Calculated properties

Formula & Symmetry & Case & Theory & Remark & σ$_{max}$ of the rigid traction–separation curve (estimated at the r²SCAN peak position) [GPa] \\
\hline
SiC & P63mc & cleavage on the (01-12) plane, 4H polytype, a corrugated cut whose sides interlock by 0.10 Å, with C outermost on one side and Si on the other & PBEsol on rescaled r2SCAN geometries & not checked against measurements; may be of another magnetic state & 67.7 \\